{"formula": "FeNiPt2", "sg": "P4/mmm, #123", "case": "+1.5% biaxial strain in the (001) plane, other dimensions held", "xc": "LDA (VWN)", "density of states within about 0.2 eV of the Fermi level [states/eV per atom]": 0.981, "mean Fermi velocity [10⁵ m/s]": 2.929, "spin polarisation near the Fermi level [%]": -57.10, "largest spin moment on one atom [μB]": 3.145}
{"formula": "Co4Si3Zn", "sg": "R3, #146", "case": "-0.8% biaxial strain in the (0001) plane", "xc": "PBEsol", "density of states within about 0.2 eV of the Fermi level [states/eV per atom]": 0.688, "spin polarisation near the Fermi level [%]": -15.03, "largest spin moment on one atom [μB]": 0.409, "energy relative to the unstrained cell [meV/atom]": 1.869, "mean in-plane stress, positive in tension [GPa]": -3.180}
{"formula": "Ge3Si4C3", "sg": "Cm", "case": "+1.5% biaxial strain in the (100) plane", "xc": "r2SCAN-L", "density of states within about 0.2 eV of the Fermi level [states/eV per atom]": 0.081}
{"formula": "Au2CoSn", "sg": "F-43m", "xc": "r²SCAN", "density of states within about 0.2 eV of the Fermi level [states/eV per atom]": 0.293, "mean Fermi velocity [10⁵ m/s]": 8.299, "spin polarisation near the Fermi level [%]": -21.83, "largest spin moment on one atom [μB]": 1.972}
{"formula": "Ni2Al3", "sg": "I4/mmm", "xc": "WC", "density of states within about 0.2 eV of the Fermi level [states/eV per atom]": 0.268}
{"formula": "IrPd2AgO6", "sg": "R3", "case": "on the lattice of IrNi2AgO6", "xc": "PBEsol", "density of states within about 0.2 eV of the Fermi level [states/eV per atom]": 0.539}
{"formula": "LiO6Pb2Ti", "sg": "I4/m, #87", "xc": "rMS-RPBEl", "density of states within about 0.2 eV of the Fermi level [states/eV per atom]": 0.299}
{"formula": "O2Pb", "sg": "Fm-3m, #225", "xc": "LDA", "density of states within about 0.2 eV of the Fermi level [states/eV per atom]": 0.277, "mean Fermi velocity [10⁵ m/s]": 2.177}
{"formula": "Co4Ni", "sg": "Immm, #71", "case": "+1.6% biaxial strain in the (100) plane", "xc": "BEEF-vdW", "density of states within about 0.2 eV of the Fermi level [states/eV per atom]": 1.183, "spin polarisation near the Fermi level [%]": -75.73, "largest spin moment on one atom [μB]": 1.739, "energy relative to the unstrained cell [meV/atom]": 6.410, "mean in-plane stress, positive in tension [GPa]": 5.802}
{"formula": "Hf4Mn", "sg": "Ibam, #72", "case": "+0.5% biaxial strain in the (001) plane", "xc": "BEEF-vdW", "density of states within about 0.2 eV of the Fermi level [states/eV per atom]": 1.139, "spin polarisation near the Fermi level [%]": -8.05, "largest spin moment on one atom [μB]": 0.928}
{"formula": "BSSb", "sg": "R-3m, #166", "xc": "LDA", "density of states within about 0.2 eV of the Fermi level [states/eV per atom]": 0.153}
{"formula": "A15 CoV3", "xc": "HSE06", "density of states within about 0.2 eV of the Fermi level [states/eV per atom]": 0.340}
{"formula": "In2IrLa", "sg": "Cmcm, #63", "xc": "HSE06", "density of states within about 0.2 eV of the Fermi level [states/eV per atom]": 0.507}
{"formula": "CSi2Ti2V2", "sg": "Cm, #8", "case": "at 3 GPa", "xc": "LDA", "density of states within about 0.2 eV of the Fermi level [states/eV per atom]": 0.679}
{"formula": "CTa", "sg": "P63/mmc, #194", "xc": "LDA", "density of states within about 0.2 eV of the Fermi level [states/eV per atom]": 0.395, "mean Fermi velocity [10⁵ m/s]": 6.745}
{"formula": "Ti3V2N4", "sg": "C2/m", "case": "at 8 GPa", "xc": "SOGGA", "density of states within about 0.2 eV of the Fermi level [states/eV per atom]": 0.280}